Simulation summary

Formula & Symmetry & Case & Method & Remark & Result \\
\hline
tetragonal strontium zirconium titanium nitride Sr₂ZrTiN₄ & #99 & at the lattice parameters of Ba₂ZrTiN₄ & r2SCAN meta-GGA & - & min. optical phonon freq. at Γ (imag. as negative) 73.47 1/cm \\
triclinic SrBO₃ & #1 & at the lattice parameters of BaBO₃ & DFT (PBEsol) & - & min. optical phonon freq. at Γ (imag. as negative) 67.17 1/cm; ⟨ε∞⟩ 2.706; long-wavelength refractive index n∞ averaged over polarisation directions 1.645 \\
Ga7AlTe8 & P3m1 & on the lattice of Ga7AlSe8 & r²SCAN+D3(BJ) & - & nearest-neighbor distance averaged over all atoms 2.458 Å; average distance from the Te site to its 3 nearest neighbors 2.558 Å \\
tetragonal Na₂TlPS₄ & #121 & - & r2SCAN meta-GGA & - & lattice parameter a 7.042 Å; length of lattice vector c 8.054 Å; volumetric mass density 3.406 g/cm3; nearest-neighbor distance averaged over all atoms 2.389 Å \\
tetragonal NaMgBN₂ & #119 & -2.25% axial strain along [001] at fixed cross-section & DFT-LDA & - & ⟨ε∞⟩ 3.087; long-wavelength refractive index n∞ averaged over polarisation directions 1.757; ne − no 0.233 \\
YScAu2Ge2 & P3m1 & +0.8% biaxial strain in the (0001) plane & r2SCAN meta-GGA & - & E(ε) − E(0) 1.893 meV per atom; direction-averaged in-plane stress σip (positive for tension) 1.916 GPa \\
cubic MgPdNiIn intermetallic & #216 & - & HSE06 hybrid DFT & - & compression modulus 116 GPa \\
monoclinic lithium selenide LiSe₈ & #12 & - & DFT-LDA & - & density of electronic states g(E) within roughly 0.2 eV on either side of the Fermi level 0.266 states/eV per atom \\
trigonal V₂Re intermetallic & #164 & - & HISS+SOC & - & theoretical energy band gap 0.00 eV \\
hexagonal magnesium zirconium indium carbide MgZr₄InC₂ & #187 & - & PET-MAD-S 1.6 (machine-learned potential) & doubtful: the cell is unstable against strain in DFT & GH 54.47 GPa; VRH Young's modulus 135.5 GPa; second-order elastic constant C11 199.1 GPa; second-order elastic constant C12 50.33 GPa; second-order elastic constant C13 39.86 GPa; second-order elastic constant C33 144.6 GPa \\
tetragonal ZrHfPt intermetallic & #129 & - & AM05 & - & volume 19.0 A^3/atom \\
monoclinic LaBrClI & #6 & +3.38% shear deformation between [100] and [010] & SevenNet-l3i5 (machine-learned potential) & - & min. optical phonon freq. at Γ (imag. as negative) 49.60 1/cm \\
trigonal Hf₂ZrSe₂Te₄ & #156 & - & r²SCAN+D3(BJ) & - & volume 29.0 A^3/atom \\
HgSn2ZnSe4 & C2/m & - & DFT-LDA & without LO-TO splitting & ω_max(Γ) 162 1/cm \\
cubic ScCuIn intermetallic & #216 & at the lattice parameters of ScZnIn & MS-PBEl & - & density of electronic states g(E) within roughly 0.2 eV on either side of the Fermi level 1.084 states/eV per atom; mean carrier speed at the Fermi energy 2.916 10⁵ m/s \\
orthorhombic TiTaCu₂ intermetallic & #47 & at the lattice parameters of TiTaAl₂ & LDA (VWN) & - & density of electronic states g(E) within roughly 0.2 eV on either side of the Fermi level 1.091 states/eV per atom; mean carrier speed at the Fermi energy 3.670 10⁵ m/s \\
orthorhombic InAl₂NP₂ & #44 & - & MVS & - & electron effective mass m* 0.23 m₀ \\
BaZrP2 & R-3m & - & PET-OMat-S (machine-learned potential) & - & compression modulus 72 GPa \\
orthorhombic lead tin selenide PbSnSe₂ & #59 & - & TASK & - & theoretical Eg^dir 0.627 eV \\
monoclinic tin niobium oxide Sn₂Nb₂O₇ & #12 & - & LAK & - & theoretical Eg^dir 2.106 eV \\
K2CuAs & Cmcm & - & PET-OMat-S (machine-learned potential) & - & Γ-point frequency of the computational cell's topmost phonon branch 262.7 1/cm \\
orthorhombic Ca₂Mg₄PdPt₃ intermetallic & #38 & - & r2SCAN meta-GGA & - & density of electronic states g(E) within roughly 0.4 eV on either side of the Fermi level 0.328 states/eV per atom; Γ-point frequency of the computational cell's topmost phonon branch 341.9 1/cm; mixing energy relative to CaMg₂Pt₂ and CaMg₂Pd₂ in the I4/mmm structure -0.946 meV per atom \\
monoclinic AlBN₂ & #7 & - & r²SCAN+rVV10 & - & volume 8.9 A^3/atom \\
Ga2GeSe & I-42d & - & r2SCAN meta-GGA & - & electron effective mass m* 0.05 m₀ \\